formula & space group & case & functional & remark & result \\
\hline
tetragonal Ba2FeNbO6 (BFN) & P4/mmm & neutral Fe-on-Nb antisite (FeNb), 40-atom cell, from the pure elements & optB88-vdW & not the ground state; doubtful: it includes the strain energy of another functional's geometry & defect formation energy 5.62 eV \\
(11-20)-oriented hexagonal SrMgZn surface & P-6m2 & 12.0 Å film & DFT (LDA) & doubtful: it includes the strain energy of another functional's geometry & surface energy 0.70 J/m2 \\
trigonal HfTi3Al2 & P-3m1 & Zr substituting for Ti (ZrTi) (14-fold site), 11.1% Zr & hybrid DFT (HSE06) & - & density of states within about 0.4 eV of the Fermi level 0.696 states/eV per atom \\
damiaoite (PtIn2) & - & Sn substituting for Pt (SnPt), 12.5% Sn & optB88-vdW & - & density of states within about 0.4 eV of the Fermi level 0.413 states/eV per atom \\
RhCoPt2 & R-3m & - & DFT (PBEsol) & - & energy of formation 0.00 eV/atom \\
orthorhombic Ti2Ta2Zn & Fmmm & - & DFT (r2SCAN) & - & density of states within about 0.2 eV of the Fermi level 1.196 states/eV per atom \\
tetragonal CaMoO4 (calcium molybdate) & I41/amd & (110) facet, 10.4 Å film & DFT (r2SCAN) & - & electron affinity 3.89 eV \\
(11-20)-oriented hexagonal Co3PdNi2 surface & P-6m2 & 6.3 Å film & hybrid DFT (HSE06) & doubtful: it includes the strain energy of another functional's geometry & surface energy 1.05 J/m2 \\
(100)-oriented monoclinic RbCrCl3 surface & C2/c & 12.0 Å film & DFT (PBEsol) & not the ground state & surface energy 0.11 J/m2 \\
orthorhombic Mg2Pd2Ag9Au3 & Amm2 & - & DFT (r2SCAN) & - & density 11.14 g/cm³; mean distance from Au to its 12 nearest neighbours 2.904 Å; mean distance from Ag to its 12 nearest neighbours 2.888 Å \\
(11-20)-oriented rhombohedral Ge2STe surface & R3m & 6.0 Å film & DFT (PBEsol) & - & electron affinity 4.25 eV \\
rhombohedral CaLaFe2O6 & R32 & neutral La-on-Ca antisite (LaCa), 40-atom cell & DFT (PBEsol) & - & density of states within about 0.4 eV of the Fermi level 0.441 states/eV per atom; spin polarisation near the Fermi level -59.75 %; net spin moment of the cell 24.8 μB; largest spin moment on one atom 2.569 μB \\